Relaxed structures from a DFT study of interstitial O near the interface of amorphous Al2O3 on amorphous InGaZnO4

They can include metastable forms and reference structures, such as a clean host or a free molecule. Learned potentials proposed many of the starting structures, and made any amorphous part.

A periodic cell (Al52Ga20In20O159Zn20, charge -2), relaxed in r2SCAN:
271
Lattice="11 0 0 0 11 0 0 0 25.6374" pbc="T T T"
O 5.28 6.93 0.112
Ga 8.246 3.675 0.215
O 0.205 9.911 0.239
In 2.46 3.832 0.495
Zn 6.909 0.267 0.69
Zn 3.502 0.525 0.674
O 9.002 5.261 0.828
Ga 5.465 5.165 0.936
O 5.727 3.171 1.11
In 10.956 6.105 1.122
In 3.411 7.407 1.116
O 1.326 7.726 1.145
In 9.187 9.014 1.111
O 3.66 5.268 1.415
O 8.978 2.677 1.615
O 3.257 9.84 1.608
O 3.021 2.15 1.693
Zn 10.887 2.881 1.701
O 7.225 7.939 1.686
O 0.309 0.96 1.751
Zn 1.379 9.665 1.819
O 0.839 4.471 2.222
Zn 8.13 6.251 2.19
O 5.769 0.255 2.364
Ga 5.679 2.103 2.541
O 9.812 7.428 2.482
O 8.733 10.561 2.526
O 6.288 5.477 2.644
O 4.279 7.733 3.011
Ga 10.326 0.247 3.125
Ga 2.771 2.037 3.504
Zn 8.769 2.934 3.503
O 0.414 9.71 3.529
In 4.185 9.91 3.48
O 7.078 2.112 3.751
O 1.27 6.766 3.768
In 6.225 7.478 3.756
O 4.541 2.687 3.892
Zn 4.982 4.762 3.929
Ga 10.842 7.899 3.932
Ga 1.376 4.915 3.992
In 7.325 10.972 4.149
O 2.864 0.387 4.268
O 1.567 3.044 4.398
O 10.043 1.419 4.494
Zn 3.099 7.089 4.524
O 9.566 4.27 4.553
O 3.232 5.141 4.618
O 5.918 9.436 4.598
O 7.942 6.95 4.791
Zn 1.611 10.082 5.105
O 3.099 8.869 5.217
O 6.192 4.275 5.417
Ga 5.729 2.483 5.454
O 8.696 10.117 5.502
Zn 10.927 3.155 5.589
O 10.591 8.121 5.7
In 8.195 5.096 5.816
O 5.19 6.8 5.806
O 6.706 1.041 5.974
O 0.883 4.989 5.964
In 8.565 8.249 6.4
In 9.824 0.545 6.474
In 2.763 4.091 6.452
O 4.211 2.428 6.61
In 4.723 8.612 6.612
Zn 0.168 6.566 6.766
O 0.828 10.728 6.764
Zn 2.784 1.006 7.038
O 9.835 2.566 7.141
O 1.55 2.541 7.211
Zn 5.635 5.441 7.218
O 4.31 10.598 7.23
O 9.229 6.409 7.323
O 6.854 8.845 7.598
O 7.413 4.42 7.679
O 1.495 7.644 7.689
In 6.46 10.987 7.714
Ga 0.823 9.316 7.98
O 4.056 4.59 8.064
O 8.5 0.43 8.175
In 8.137 2.608 8.477
Ga 4.451 2.755 8.562
O 6.132 1.945 8.717
In 0.273 3.059 8.807
O 4.275 8.364 8.771
O 10.13 9.161 8.761
Zn 8.39 5.585 8.956
O 3.388 1.204 9.109
Ga 3.915 10.235 9.073
O 6.024 6.15 9.17
Zn 2.418 7.507 9.339
O 2.052 9.826 9.332
O 9.417 3.885 9.627
In 6.311 8.196 9.612
O 0.01 1.2 9.733
O 5.727 10.39 9.786
O 1.723 3.963 9.989
In 9.439 10.936 10.024
Zn 1.751 0.555 10.158
Ga 4.753 5.324 10.228
O 8.31 7.139 10.217
Ga 10.015 7.932 10.197
O 4.563 3.463 10.384
O 0.511 6.961 10.437
Zn 6.154 1.271 10.591
O 8.106 1.488 10.613
O 3.303 6.49 10.668
Ga 2.895 3.078 11.186
O 9.779 9.386 11.391
In 1.226 5.396 11.594
In 9.229 2.867 11.665
O 2.243 1.466 11.76
O 5.493 5.941 11.939
Zn 7.556 6.281 11.949
O 3.405 9.364 11.878
Ga 4.261 7.533 11.96
O 5.924 8.511 11.954
O 10.999 3.699 12.171
O 5.264 1.23 12.263
O 8.182 4.543 12.413
Zn 5.013 10.34 12.413
O 2.86 4.336 12.505
O 10.174 1.153 12.851
Ga 1.007 1.302 13.114
O 8.319 7.726 13.24
Ga 9.82 8.914 13.164
Zn 4.386 4.973 13.408
Ga 2.306 9.107 13.354
O 3.332 7.301 13.507
O 0.58 8.258 13.479
Ga 5.94 2.067 13.72
O 0.586 5.595 13.683
O 7.791 2.2 13.836
Ga 6.707 8.428 13.774
Al 0.029 3.976 13.922
O 5.888 3.88 13.998
O 1.566 10.762 13.955
Al 7.793 4.064 14.067
O 6.27 10.184 14.072
O 1.063 2.631 14.373
Al 0.665 6.956 14.704
O 9.513 9.913 14.651
In 9.316 1.051 14.821
O 9.509 3.838 14.855
O 7.496 5.563 15.057
O 3.135 9.202 15.109
O 5.758 7.593 15.226
Al 3.689 7.487 15.345
O 5.322 1.445 15.394
O 4.166 5.681 15.393
O 10.226 7.212 15.668
Al 1.987 10.417 15.71
Al 6.195 10.918 15.677
O 2.018 6.753 15.756
O 3.094 3.409 15.921
Al 5.864 5.644 15.851
Al 1.425 2.531 16.146
Al 8.655 6.468 16.096
Al 9.85 8.953 16.131
O 7.834 0.274 16.239
Al 2.523 5.067 16.192
O 2.262 1 16.334
O 10.564 1.865 16.449
O 0.731 4.267 16.432
O 8.195 8.223 16.383
O 0.501 9.626 16.407
Al 4.6 2.719 16.476
Al 9.863 3.56 16.699
O 5.773 4.052 16.799
O 5.54 9.738 16.787
Al 6.512 8.202 16.948
O 8.098 2.748 17.221
O 8.926 5.101 17.213
O 4.012 7.66 17.349
O 6.664 6.366 17.38
Al 7.311 4.247 17.647
O 2.737 10.131 17.671
Al 7.896 1.107 17.8
Al 4.227 9.322 17.891
O 4.287 1.874 17.976
O 2.625 5.248 17.964
O 1.543 2.526 18.14
Al 1.019 9.53 18.122
Al 2.623 1.012 18.203
O 10.278 3.452 18.549
Al 1.134 4.312 18.525
Al 2.86 6.895 18.495
O 1.424 7.901 18.621
O 10.2 9.037 18.558
O 6.488 0.507 18.675
Al 10.887 1.758 18.71
O 6.766 8.487 18.719
O 0.88 0.165 18.849
O 9.334 0.748 18.755
O 0.082 5.718 18.857
Al 7.198 6.785 19.158
Al 9.448 5.001 19.253
Al 10.708 7.386 19.299
O 7.494 4.648 19.35
O 8.932 6.796 19.364
Al 5.093 1.427 19.52
O 4.569 9.432 19.616
Al 9.459 10.237 19.667
Al 6.346 9.899 19.841
O 3.314 0.819 19.959
O 3.512 6.747 20.142
O 1.804 4.239 20.333
O 6.001 6.311 20.365
O 0.404 1.857 20.498
O 5.954 2.763 20.453
O 7.979 10.121 20.537
Al 0.977 0.146 20.736
Al 6.173 4.556 20.786
O 2.018 9.678 20.822
O 5.595 0.319 20.933
O 9.762 4.683 20.985
O 0.12 7.415 21.024
Al 3.733 10.312 21.009
Al 2.898 5.409 21.091
O 10.429 10.328 21.087
Al 4.957 7.466 21.269
Al 1.255 2.989 21.465
O 6.216 8.746 21.532
O 4.337 4.5 21.626
Al 6.558 1.63 21.81
Al 1.676 8.138 21.821
Al 0.043 5.758 21.874
O 3.602 8.413 22.132
O 8.214 2.313 22.206
O 1.835 6.256 22.222
Al 7.6 9.604 22.189
O 7.163 4.843 22.324
Al 8.825 4.158 22.406
O 1.01 0.378 22.543
O 2.637 2.411 22.489
O 0.448 3.97 22.661
O 3.889 10.932 22.813
Al 4.088 3.307 22.891
Al 10.592 10.19 22.876
O 5.113 6.648 23.003
O 9.061 9.017 22.988
O 7.024 0.121 23.057
O 5.566 2.37 23.116
O 9.749 5.921 23.134
Al 2.457 0.815 23.316
O 0.74 8.822 23.289
Al 6.52 5.832 23.689
Al 8.598 1.598 23.804
Al 9.209 7.43 23.83
Al 4.171 7.96 23.783
Al 5.367 10.791 23.811
O 9.973 0.518 24.14
O 9.275 3.477 24.149
Al 0.035 3.915 24.337
O 7.523 7.162 24.336
O 5.36 9.133 24.437
O 3.99 3.5 24.655
O 2.753 7.985 24.783
O 2.09 0.57 24.982
Al 5.659 2.64 24.973
O 6.553 4.562 24.997
Al 0.967 8.399 25.032
O 7.456 1.968 25.147
O 5.15 0.834 25.246
O 0.981 5.115 25.195
O 10.222 7.655 25.259
O 0.512 2.576 25.391
Al 0.366 0.725 25.511
O 7.641 9.709 25.542
Al 6.583 8.209 25.559

A periodic cell (Al52Ga20In20O159Zn20, charge -1, net moment 1 μB), relaxed in r2SCAN:
271
Lattice="11 0 0 0 11 0 0 0 25.6374" pbc="T T T"
O 5.308 6.956 0.07
Ga 8.243 3.75 0.225
O 0.233 9.917 0.214
In 2.477 3.879 0.468
Zn 6.937 0.338 0.683
Zn 3.527 0.533 0.662
Ga 5.498 5.22 0.918
O 8.939 5.348 0.896
In 9.31 9.071 1.03
O 5.784 3.238 1.113
In 3.459 7.456 1.081
O 1.34 7.728 1.123
In 10.934 6.125 1.169
O 3.692 5.308 1.396
O 7.32 8.092 1.374
O 3.043 2.183 1.643
O 8.993 2.733 1.604
Zn 10.902 2.887 1.647
O 3.293 9.811 1.573
O 0.328 0.972 1.712
Zn 1.411 9.664 1.809
O 0.849 4.458 2.201
Zn 8.049 6.417 2.233
O 5.793 0.307 2.313
O 8.731 10.609 2.422
Ga 5.74 2.14 2.531
O 9.728 7.503 2.499
O 6.301 5.636 2.649
O 4.325 7.72 3.023
Ga 10.313 0.281 3.07
Ga 2.799 2.056 3.449
In 4.239 9.908 3.449
Zn 8.806 2.972 3.501
O 0.37 9.723 3.479
O 1.103 6.73 3.691
O 7.119 2.13 3.763
O 4.564 2.717 3.857
Zn 4.97 4.746 3.861
Ga 1.325 4.89 3.982
Ga 10.757 7.951 3.964
O 2.875 0.381 4.146
In 7.359 10.96 4.117
Zn 2.923 7.115 4.275
In 6.03 7.404 4.278
O 1.608 3.037 4.395
O 10.048 1.423 4.463
O 3.22 5.195 4.535
O 5.961 9.469 4.501
O 9.627 4.283 4.569
O 7.909 6.955 4.966
Zn 1.576 10.194 5.016
O 2.957 8.848 5.09
Ga 5.733 2.489 5.449
O 6.183 4.307 5.401
O 8.727 10.068 5.465
Zn 10.971 3.124 5.619
O 10.644 8.141 5.754
O 6.639 0.983 5.937
O 0.935 5.001 5.949
In 8.261 5.063 5.873
O 5.043 6.87 6.095
In 9.778 0.549 6.445
In 2.796 4.058 6.374
O 4.181 2.365 6.566
In 8.651 8.263 6.576
O 0.826 10.757 6.72
Zn 0.283 6.583 6.763
In 3.871 8.343 6.915
Zn 2.731 0.983 7.082
O 9.777 2.567 7.108
O 1.506 2.547 7.163
Zn 5.651 5.433 7.334
O 4.136 10.447 7.284
O 9.378 6.346 7.37
O 1.749 7.739 7.613
In 6.358 10.854 7.633
O 7.414 4.439 7.707
O 7.016 8.833 7.781
Ga 0.822 9.341 7.918
O 4.025 4.538 8.013
O 8.435 0.401 8.12
In 8.088 2.564 8.468
Ga 4.428 2.743 8.537
O 6.086 1.895 8.645
O 10.126 9.067 8.633
In 0.255 3.035 8.79
Zn 8.497 5.525 8.98
O 4.194 8.365 9.022
O 3.331 1.207 9.123
O 5.95 6.135 9.24
Ga 3.88 10.27 9.192
O 1.965 9.807 9.362
O 10.954 1.139 9.627
O 9.412 3.826 9.615
Zn 2.278 7.643 9.574
In 6.301 8.176 9.65
O 5.694 10.415 9.79
O 1.722 3.901 9.981
In 9.361 10.909 9.952
Ga 9.994 7.9 10.134
Zn 1.66 0.54 10.175
O 8.327 7.07 10.213
Ga 4.719 5.304 10.318
O 4.564 3.439 10.365
O 0.514 6.946 10.365
Zn 6.121 1.274 10.55
O 8.074 1.482 10.575
O 3.23 6.436 10.742
Ga 2.907 3.015 11.173
O 9.776 9.371 11.301
In 1.259 5.352 11.564
In 9.202 2.834 11.672
O 2.217 1.421 11.752
O 5.907 8.504 11.936
O 3.389 9.369 11.851
O 5.465 5.939 11.994
Zn 7.548 6.265 11.953
Ga 4.243 7.523 11.974
O 10.974 3.696 12.144
O 5.243 1.235 12.239
O 8.159 4.523 12.389
Zn 5.009 10.341 12.392
O 2.874 4.265 12.498
O 10.165 1.138 12.822
Ga 0.992 1.293 13.116
Ga 9.815 8.92 13.095
O 8.312 7.741 13.191
Ga 2.301 9.123 13.349
Zn 4.363 4.929 13.438
O 0.57 8.26 13.418
O 3.297 7.333 13.511
O 0.614 5.589 13.636
Ga 5.936 2.054 13.698
O 7.793 2.191 13.797
Ga 6.705 8.433 13.757
Al 0.022 3.98 13.892
O 5.888 3.861 13.996
O 6.262 10.19 14.047
O 1.544 10.759 13.96
Al 7.78 4.06 14.05
O 1.052 2.635 14.352
Al 0.672 6.957 14.649
O 9.507 9.917 14.582
In 9.311 1.052 14.803
O 9.502 3.847 14.826
O 7.487 5.573 15.027
O 3.13 9.22 15.107
O 5.759 7.605 15.208
Al 3.674 7.502 15.341
O 5.322 1.449 15.38
O 4.159 5.695 15.373
O 10.219 7.211 15.595
O 2.001 6.76 15.736
Al 1.977 10.423 15.716
Al 6.19 10.922 15.657
Al 5.859 5.666 15.837
O 3.092 3.419 15.895
Al 9.848 8.953 16.045
Al 1.422 2.54 16.125
Al 8.656 6.47 16.058
O 7.835 0.267 16.216
Al 2.509 5.075 16.172
O 2.258 1.011 16.321
O 10.56 1.872 16.422
O 0.725 4.274 16.402
O 8.206 8.23 16.351
O 0.475 9.633 16.397
Al 4.599 2.731 16.457
Al 9.862 3.567 16.671
O 5.768 4.07 16.783
O 5.535 9.745 16.768
Al 6.523 8.22 16.924
O 8.095 2.751 17.182
O 8.925 5.109 17.182
O 4 7.668 17.324
O 6.667 6.387 17.357
Al 7.313 4.249 17.618
O 2.721 10.137 17.657
Al 7.896 1.112 17.775
O 2.619 5.253 17.942
Al 4.216 9.33 17.867
O 4.285 1.889 17.962
O 1.54 2.541 18.123
Al 0.998 9.538 18.12
Al 2.62 1.025 18.188
O 10.273 3.463 18.523
Al 1.131 4.323 18.508
Al 2.851 6.901 18.47
O 1.421 7.908 18.609
O 10.21 9.049 18.592
O 6.486 0.515 18.652
O 9.33 0.766 18.738
Al 10.884 1.772 18.693
O 6.777 8.506 18.694
O 0.874 0.183 18.837
O 0.08 5.728 18.841
Al 7.202 6.804 19.126
Al 9.446 5.007 19.23
O 7.501 4.644 19.321
O 8.931 6.799 19.347
Al 10.702 7.396 19.285
Al 5.095 1.434 19.504
O 4.569 9.434 19.595
Al 9.46 10.261 19.658
Al 6.349 9.915 19.814
O 3.319 0.823 19.943
O 3.52 6.754 20.112
O 1.804 4.261 20.322
O 6.006 6.316 20.328
O 5.968 2.766 20.436
O 0.405 1.879 20.485
O 7.978 10.145 20.517
Al 0.966 0.17 20.723
Al 6.184 4.561 20.739
O 1.994 9.696 20.8
O 5.607 0.328 20.922
O 9.774 4.686 20.962
O 0.11 7.421 21.013
Al 3.719 10.307 20.985
Al 2.913 5.421 21.071
O 10.416 10.365 21.089
Al 4.959 7.487 21.205
Al 1.263 3.006 21.45
O 6.227 8.748 21.498
O 4.349 4.504 21.601
Al 6.581 1.642 21.789
Al 0.061 5.757 21.84
Al 1.66 8.152 21.783
O 3.602 8.451 22.069
O 8.234 2.333 22.209
O 1.849 6.279 22.198
Al 7.601 9.616 22.157
O 7.168 4.844 22.279
Al 8.837 4.179 22.383
O 1.004 0.401 22.539
O 2.643 2.43 22.479
O 0.46 3.989 22.649
O 3.878 10.95 22.786
Al 4.103 3.315 22.868
Al 10.595 10.213 22.865
O 5.094 6.668 22.959
O 9.062 9.051 22.989
O 7.032 0.121 23.051
O 5.578 2.368 23.103
O 9.769 5.92 23.111
Al 2.458 0.836 23.3
O 0.739 8.831 23.268
Al 6.508 5.835 23.614
Al 4.156 7.996 23.706
Al 8.634 1.659 23.815
Al 9.234 7.439 23.777
Al 5.362 10.848 23.765
O 9.977 0.537 24.158
O 9.281 3.516 24.159
O 7.522 7.183 24.201
Al 0.046 3.955 24.322
O 5.364 9.165 24.357
O 4.013 3.53 24.636
O 2.772 8.004 24.752
O 2.113 0.57 24.968
Al 5.675 2.675 24.96
O 6.566 4.598 24.962
Al 0.989 8.386 24.999
O 7.471 1.996 25.149
O 5.166 0.86 25.229
O 0.959 5.156 25.211
O 10.227 7.662 25.231
O 0.543 2.6 25.351
Al 6.571 8.214 25.368
Al 0.395 0.749 25.481
O 7.653 9.744 25.511

A periodic cell (Al52Ga20In20O159Zn20, charge -1, net moment 1 μB), relaxed in r2SCAN:
271
Lattice="11 0 0 0 11 0 0 0 25.6374" pbc="T T T"
O 7.6 9.588 0.025
Ga 8.28 3.764 0.303
O 0.221 9.916 0.256
In 2.542 3.929 0.505
O 5.681 7.186 0.631
Zn 6.938 0.263 0.696
Zn 3.518 0.55 0.691
O 8.997 5.343 1.03
O 5.758 3.185 1.141
Ga 5.621 5.25 1.062
In 3.552 7.545 1.09
O 1.393 7.731 1.129
In 9.257 9.013 1.127
In 10.99 6.134 1.174
O 3.784 5.412 1.265
O 9.044 2.703 1.622
O 3.304 9.833 1.61
O 0.364 0.976 1.749
O 3.044 2.199 1.67
Zn 10.959 2.898 1.673
Zn 1.419 9.65 1.837
O 0.934 4.468 2.199
O 5.8 0.276 2.343
O 7.357 7.988 2.307
O 9.85 7.502 2.538
O 8.757 10.611 2.458
Ga 5.757 2.115 2.571
Zn 8.22 6.197 2.591
O 6.349 5.42 2.809
Ga 10.342 0.28 3.097
O 4.312 7.733 3.078
Ga 2.819 2.05 3.479
Zn 8.814 2.927 3.521
O 0.409 9.735 3.52
In 4.237 9.904 3.507
O 1.171 6.717 3.745
O 7.137 2.09 3.794
O 4.586 2.673 3.914
Zn 5.022 4.721 4.027
Ga 1.36 4.877 4.009
Ga 10.851 7.959 4.013
In 7.358 10.919 4.139
O 2.887 0.385 4.196
In 6.143 7.464 4.151
O 1.596 3.018 4.397
Zn 2.995 7.083 4.353
O 10.065 1.411 4.498
O 9.619 4.286 4.547
O 3.24 5.147 4.593
O 5.92 9.5 4.642
O 7.973 6.872 4.965
O 2.951 8.84 5.143
Zn 1.595 10.202 5.063
Ga 5.744 2.429 5.504
O 6.211 4.231 5.537
O 8.745 10.031 5.478
Zn 10.971 3.096 5.613
O 10.686 8.134 5.801
In 8.293 5.007 5.934
O 6.714 0.974 5.99
O 0.93 4.961 5.974
O 5.111 6.842 6.019
In 2.795 4.033 6.426
In 9.773 0.523 6.47
O 4.184 2.336 6.609
In 8.67 8.216 6.573
Zn 0.311 6.554 6.795
O 0.83 10.748 6.759
In 3.988 8.328 6.893
Zn 2.747 0.947 7.1
O 9.778 2.558 7.117
O 1.519 2.514 7.186
Zn 5.674 5.409 7.314
O 4.184 10.427 7.304
O 9.409 6.322 7.404
O 1.775 7.692 7.624
In 6.387 10.821 7.652
O 7.455 4.422 7.78
O 7.036 8.797 7.78
Ga 0.838 9.289 7.908
O 4.046 4.522 8.056
O 8.457 0.377 8.16
In 8.104 2.542 8.504
Ga 4.442 2.707 8.564
O 6.099 1.867 8.669
O 10.148 9.05 8.657
In 0.26 3.017 8.79
Zn 8.536 5.508 9.02
O 4.223 8.326 9.014
O 3.352 1.167 9.131
O 5.959 6.119 9.225
Ga 3.897 10.223 9.203
O 1.985 9.77 9.354
Zn 2.284 7.592 9.555
In 6.327 8.146 9.649
O 10.965 1.137 9.661
O 9.45 3.811 9.654
O 5.714 10.374 9.82
O 1.701 3.892 10.007
In 9.38 10.907 9.996
Zn 1.681 0.512 10.137
Ga 10.003 7.888 10.147
O 8.33 7.059 10.237
Ga 4.699 5.283 10.258
O 4.553 3.418 10.389
O 0.509 6.918 10.39
Zn 6.138 1.247 10.561
O 8.083 1.49 10.591
O 3.224 6.402 10.736
Ga 2.893 3.009 11.188
O 9.758 9.35 11.322
In 1.208 5.314 11.595
O 2.218 1.399 11.725
In 9.223 2.841 11.691
O 3.402 9.343 11.816
O 5.455 5.911 11.971
Zn 7.536 6.254 11.956
Ga 4.242 7.489 11.953
O 5.913 8.47 11.959
O 5.233 1.204 12.234
O 10.982 3.656 12.263
O 8.139 4.513 12.394
Zn 5.024 10.309 12.36
O 2.838 4.236 12.538
O 10.123 1.06 12.775
Ga 0.946 1.267 13.033
Ga 9.802 8.925 13.116
O 8.315 7.722 13.23
Ga 2.303 9.107 13.306
Zn 4.375 4.896 13.39
O 0.558 8.27 13.423
O 3.281 7.34 13.493
O 0.585 5.605 13.645
Ga 5.93 2.025 13.683
O 7.779 2.167 13.786
Ga 6.702 8.42 13.76
O 1.542 10.742 13.894
O 5.875 3.833 14.008
Al 0.068 3.982 14.048
Al 7.762 4.038 14.048
O 6.264 10.174 14.06
O 0.994 2.503 14.349
Al 0.657 6.977 14.65
O 9.491 9.918 14.611
In 9.315 1.054 14.78
O 9.448 3.795 14.842
O 7.475 5.562 15.033
O 3.125 9.224 15.097
O 5.743 7.593 15.215
O 4.133 5.684 15.335
Al 3.66 7.498 15.311
O 5.316 1.434 15.372
O 10.221 7.23 15.624
Al 1.954 10.433 15.63
O 1.989 6.771 15.739
Al 6.191 10.916 15.66
O 3.077 3.392 15.839
Al 5.833 5.669 15.812
Al 8.654 6.478 16.036
Al 1.413 2.515 16.09
O 0.674 4.261 16.107
Al 2.464 5.044 16.081
Al 9.836 8.967 16.085
O 7.829 0.298 16.222
O 2.248 0.987 16.312
Al 4.599 2.745 16.409
O 8.188 8.226 16.361
O 0.482 9.661 16.367
O 10.536 1.864 16.483
Al 9.826 3.57 16.663
O 5.748 4.084 16.769
O 5.535 9.74 16.787
Al 6.51 8.201 16.925
O 8.074 2.8 17.24
O 8.926 5.138 17.192
O 3.966 7.657 17.291
O 6.638 6.373 17.364
Al 7.279 4.315 17.621
O 2.738 10.158 17.709
Al 7.892 1.143 17.772
Al 4.198 9.303 17.847
O 4.293 1.925 17.927
O 2.527 5.208 17.857
Al 2.632 1.046 18.148
O 1.54 2.575 18.065
Al 0.994 9.582 18.078
Al 2.734 6.875 18.33
O 10.313 3.509 18.5
O 10.176 9.091 18.535
O 6.478 0.527 18.644
Al 10.878 1.783 18.632
Al 1.147 4.305 18.625
O 1.369 7.944 18.556
O 6.735 8.491 18.708
O 0.865 0.202 18.827
O 9.315 0.805 18.756
O 0.109 5.747 18.877
Al 7.194 6.777 19.143
Al 9.451 5.043 19.211
O 7.46 4.736 19.332
O 8.933 6.832 19.327
Al 10.688 7.435 19.266
Al 5.111 1.509 19.471
O 4.544 9.339 19.635
Al 9.467 10.291 19.651
Al 6.371 9.96 19.791
O 3.325 0.89 19.891
O 3.447 6.739 19.947
O 1.854 4.246 20.342
O 5.937 6.384 20.346
O 0.43 1.914 20.443
O 5.976 2.8 20.452
O 7.981 10.167 20.51
Al 0.963 0.199 20.717
Al 4.831 7.759 20.748
Al 6.139 4.621 20.792
O 2.056 9.755 20.847
O 5.552 0.347 20.873
O 9.757 4.711 20.944
Al 3.745 10.473 20.949
O 0.1 7.477 20.995
Al 2.929 5.475 21.056
O 10.435 10.363 21.076
Al 1.274 3.001 21.475
O 6.19 8.772 21.458
O 4.358 4.57 21.626
Al 6.577 1.653 21.823
Al 0.039 5.788 21.82
Al 1.648 8.176 21.783
O 3.6 8.237 22.013
Al 7.576 9.613 22.142
O 8.242 2.343 22.247
O 1.81 6.279 22.161
O 7.168 4.862 22.31
Al 8.854 4.202 22.394
O 0.988 0.467 22.528
O 2.67 2.455 22.493
O 0.417 3.976 22.642
O 3.849 10.935 22.759
Al 4.117 3.373 22.914
Al 10.586 10.245 22.873
O 6.957 0.104 22.996
O 9.049 9.071 22.975
O 5.587 2.404 23.12
O 9.763 5.952 23.088
Al 2.449 0.856 23.315
O 0.742 8.861 23.279
O 4.994 6.417 23.606
Al 4.117 7.893 23.647
Al 6.56 5.765 23.726
Al 5.328 10.812 23.749
Al 9.262 7.471 23.782
Al 8.682 1.725 23.87
O 9.982 0.543 24.166
O 9.29 3.547 24.197
O 7.557 7.173 24.202
O 5.33 9.108 24.246
Al 0.078 3.93 24.339
O 4.023 3.466 24.678
O 2.798 8.068 24.763
O 2.114 0.544 24.974
Al 5.674 2.616 25.014
Al 1.002 8.42 25.033
O 6.673 4.613 25.111
O 5.16 0.801 25.222
O 7.479 1.962 25.174
O 0.988 5.142 25.206
O 10.237 7.668 25.249
Al 6.558 8.259 25.212
O 0.543 2.575 25.361
Al 0.401 0.735 25.522
